Simulation summary

rev-vdW-DF2 predicts that Mo(321) with adsorbed HCO has a minimum adsorbate–surface C–Mo distance of 2.12 angstrom, a minimum adsorbate–surface O–Mo distance of 2.07 angstrom, a r(C–H) within the adsorbate of 1.10 angstrom and a r(C–O) within the adsorbate of 1.44 angstrom.